Computed values

O6Pb2SiTi (space group P4/mmm) | r²SCAN (remark: doubtful) | conduction-band effective mass: 0.65 m_e